* ZrWSi in P3m1: DFT (PBE) volume 18.3 Å³/atom
* AgLiNb₂O₆ in R3: WC reciprocal of the direction-averaged inverse hole effective mass 2.223 mₑ
* LaSnRuTiO6 in F-43m: AM05 (remark: doubtful: it includes the strain energy of another functional's geometry) ΔH_f -2.32 eV atom⁻¹
* Fe₃Mn₄O₁₂Sn in Im3̄: PBE+U total magnetic moment per atom 0.00 Bohr magnetons per atom
* C₄LuRu₆Y in P6/mmm, +2.25% biaxial strain in the (0001) plane, other dimensions held: DFT (PBEsol) electronic density of states near the Fermi level (within about 0.4 eV) 0.481 states/eV per atom, elastic strain energy 21.73 meV atom⁻¹, average of the two in-plane principal stresses (tension taken as positive) 12.71 GPa
* W4MoCAs4 in P3m1, -1.5% biaxial strain in the (11-20) plane: r2SCAN meta-GGA unit-cell edge length a 3.205 Å, c 16.27 Å, ρ 12.93 g cm⁻³, average nearest-neighbour interatomic distance 2.434 Å, distance from arsenic to the closest atom in its first coordination shell 2.503 Å, maximum distance from As to its first-shell neighbors 2.543 Å
* MgCd3S2Se2 in Cm: DFT-LDA ΔH_f -0.80 eV atom⁻¹
* ordered Sn₀.₁₂₅Si₀.₃₇₅Ge₀.₅ in Pmm2: PET-OMat-S (machine-learned potential) volume 23.7 Å³/atom
* Pb3Sn in C2/m: DFT (PBEsol) ρ 10.52 g cm⁻³, average nearest-neighbour interatomic distance 3.368 Å, unit-cell edge length a 5.941 Å, lattice parameter b 3.538 Å, c 11.39 Å, lattice angle β of the conventional cell 102.7 deg
* Cl₆GeZn, two-dimensional (2D) nanosheet: DFT (PBEsol) ΔH_f -0.95 eV atom⁻¹
* AlIn₄N₆Sc in P3m1, at 20 GPa: HSE06 hybrid DFT calculated direct gap E_g,dir 2.065 eV
* Al₂Ga₂O₈Si in Cm, +1.5% biaxial strain in the (001) plane: HSE06@PBE calculated band gap 5.11 eV
* AlLaO₈Ta₂ in C2: r2SCAN meta-GGA (remark: doubtful) reciprocal of the direction-averaged inverse hole effective mass 2.692 mₑ
* ordered Hf₀.₇₅Zr₀.₂₅O₂ in Amm2, +2.25% shear strain between [010] and [100]: DFT (PBEsol) (remark: doubtful) reciprocal of the direction-averaged inverse hole effective mass 1.206 mₑ
* Fe₂NiPt in Pmmm: EAM (force field) volume 11.8 Å³/atom
* NbVO4 in I41md: PET-OMat-S (machine-learned potential) volume 11.6 Å³/atom
* In₉Lu₂Sc in P3̄m1: PET-MAD-S 1.6 (machine-learned potential) volume 23.2 Å³/atom
* Mg2Zn2SeTe3 in Pm, +3% biaxial strain in the (001) plane, other dimensions held: B3LYP calculated direct gap E_g,dir 1.973 eV
* GeSe in P6₃/mmc: r2SCAN+rVV10 calculated band gap 0.00 eV [lab value: GeSe (orthorhombic): band gap = 1.2 eV (approximate value)]
* ordered In₀.₇₅Ga₀.₂₅P₀.₅As₀.₅ in Cm, -1% uniaxial strain along [010]: MACE-MPA-0 (machine-learned potential) volume 26.5 Å³/atom
* wurtzite GaN in P6₃mc, -3% biaxial strain in the (11-20) plane: DFT (PBEsol) elastic strain energy 24.68 meV atom⁻¹, average of the two in-plane principal stresses (tension taken as positive) -11.49 GPa
* GePb₅Si₂ in Cm: PET-OMat-S (machine-learned potential) (remark: without LO-TO splitting) highest optical phonon frequency at Γ 266 cm-1
* ordered BaZr₀.₅Hf₀.₅O₃ in P4/mmm: DFT-LDA ΔH_f -3.85 eV atom⁻¹
* inverse spinel Ga₂MgO₄ in Imma: DFT (PBE) (remark: doubtful: the differences between the cells may be largely numerical noise or rounding) conduction-band effective mass 0.26 mₑ